Calculated properties

Formula, Space group, Method, Bulk modulus B [GPa], experiment
tetragonal ScFe2Ga, "I4/mmm, #139", r2SCAN meta-GGA, 106, -
ZnCoFeO4, Imma, r2SCAN+U, 184, -
hexagonal Pt2Ag, "P63/mmc, #194", r2SCAN meta-GGA, 207, -
rhombohedral MoO2F2, "R3c, #161", r2SCAN meta-GGA, 7, -
Ra6BaIr2Te2, P-3m1, r2SCAN+rVV10, 17, -
Al2WSiON4, P3m1, r2SCAN+rVV10, 142, -
ilmenite-type MgGeO3, R-3, r2SCAN meta-GGA, 188, "bulk modulus = 187 GPa (ilmenite structure, isothermal, pressure derivative assumed 4, static compression)"
W2P4TeSe3, Pm, r2SCAN+rVV10, 39, -
cubic Cs2In2O3, "P213, #198", r2SCAN+rVV10, 52, -
rhombohedral ZnNiO2, "R-3m, #166", r2SCAN+U, 202, -
tetragonal Ni4Ru2Rh, "I4/mmm, #139", r2SCAN meta-GGA, 243, -
triclinic CdIn7Ga2ON9, "P1, #1", r2SCAN meta-GGA, 143, -
orthorhombic La2BiTh2SbO2NH, "Pmm2, #25", r2SCAN meta-GGA, 88, -
monoclinic Sc8Hf3TaN12, "C2, #5", r2SCAN meta-GGA, 240, -
monoclinic Li2Ni3O5, "C2/m, #12", r2SCAN+U, 162, -
Zn2AuInTe4, Pc, r2SCAN+rVV10, 51, -